In5 Rh1 Yb1 in P4/mmm | r²SCAN | imaginary part of the interband dielectric function at 3 eV 12 | imaginary part of the interband dielectric function at 5 eV 6.2